compound; space group; case; method; remark; result
bixbyite indium oxide; Ia-3; point defect Al_In, on the In site with 6 O neighbours at a mean 2.19 Å, net spin 1 μB at charge +1 and 0 μB at charge 0, in a metastable form at charge 0; HISS; such values missed their lab check; "reorganisation energy λ for q = +1, starting at the q = 0 equilibrium geometry 1.21 eV; Huang–Rhys factor on the q = +1 potential energy surface, starting from the q = 0 structure 36; ħΩ (charge +1, +1/0 configuration coordinate) 30 meV; reorganisation energy λ for q = 0, starting at the q = +1 equilibrium geometry 1.62 eV; Huang–Rhys factor on the q = 0 potential energy surface, starting from the q = +1 structure 41; ħΩ (charge 0, +1/0 configuration coordinate) 37 meV"
the gas-phase dissociative ionization e⁻ + Re(NH2) → Re + NH2⁺ + 2 e⁻; -; -; PBE0-D3(BJ)//ωB97X-D3(BJ); not checked against measurements; thermodynamic threshold (T = 0 K) 13.84 eV
α-cristobalite SiO2(101) surface with 4.9 single silanol groups per nm²; -; "band of the bend of OH bonded to Si (the lower in wavenumber of 2 such; one mode per cell) at the reacting site after the step O-H* + SiH3(NiPr2) → O-SiH3* + HNiPr2, 1.6 nm² cell"; PBEsol; "such values missed their lab check in r2SCAN+rVV10; the product may have lower forms; less sure, as it couples to atoms that were held"; ω_harm 874 cm⁻¹
gas-phase dissociative ionization e⁻ + HfCl2(OEt) → HfCl(OEt)⁺ + Cl + 2 e⁻; -; -; CCSD(T)//ωB97X-D3(BJ); not checked against measurements; thermodynamic threshold (T = 0 K) 11.91 eV
4-atom Ta cluster on the bare TiC(100) surface; -; lowest form found, unreacted with the surface; r2SCAN+rVV10; this method missed its lab check; "average adatom–adatom binding energy per atom of the cluster, isolated-adatom reference (positive = attractive) 1.00 eV; E_f/atom, referenced to the bulk metal 1.61 eV; per-atom atomisation energy of the adsorbed cluster into gas-phase atoms, leaving the clean slab 6.70 eV; binding energy relative to separate adsorbed clusters of 2 and 2 atoms (positive if bound) 2.86 eV"
tetragonal (P42/nmc) HfO2 with Mg on 3.12% of the cation sites and compensating vacancies on 1.56% of the O sites; -; clamped to the polar phase's (001) plane at -3% biaxial strain, in its own lowest orientation, one quasi-random Hf31MgO63 cell; PBEsol; "not checked against measurements; the tetragonal cell is distorted, and is tetragonal only on average"; ε∞ (mean) 5.07
HfSiO4; I41/amd; vacancy of O, net spin 1 μB at charge +1 and 0 μB at charge 0; DD-r2SCAN; one charge is never the lowest (negative U); "(+/0) CTL above the VBM 3.94 eV; (+/0) CTL below the CBM 4.65 eV"
Mo(NH2)(CO)* → Mo(NH2)* + CO* on the Mo/N-terminated β-Mo2N(001) surface; -; -; r2SCAN+rVV10//rev-vdW-DF2; this method puts whole depositions too far uphill; ΔrE for separately adsorbed species 0.43 eV
α-alumina; R-3c; point defect v_Al, charge +3, spin 2, about C1 symmetry; r2SCAN on HSE06 geometries; "a lower, rearranged state exists; the state is in doubt; the ground state is unsure"; "total spin population on the Al atoms -0.06 electrons; total spin population on the O atoms 4.06 electrons"
2H-tungsten disulfide; -; point defect Cl_i; HSE06; -; "dNN(Cl–S) at q = +1 1.91 Å; dNN(Cl–S) at q = -1 2.62 Å"
H_i defect in amorphous In-Zn oxide, cation ratio In:Zn = 1:2; -; 156-atom sample no. 7; DD-PBE0 + transition-state theory with r2SCAN prefactors; "a learned potential made the glass; the activation energy is too high, to judge by measurements; a lower path may be missing"; "log10 of the defect diffusion coefficient in cm²/s for charge state +1 at 100 °C -17.5; log10 of the defect diffusion coefficient in cm²/s for charge state +1 at 200 °C -14.0; log10 of the defect diffusion coefficient in cm²/s for charge state +1 at 300 °C -11.7; log10 of the defect diffusion coefficient in cm²/s for charge state +1 at 400 °C -10.1"
interstitial H near the interface of amorphous Al2O3 on β-Ga2O3(-201); -; 0.0 Å into the β-Ga2O3 from interface 2, bonded to 1 O at charge +1, bonded to 1 Ga at charge -1, Fermi level at the VBM of β-Ga2O3, against H2 molecules; HSE06; "one site in one model; its depth differs with its charge; not checked against measurements"; ΔHf (q = -1) 4.54 eV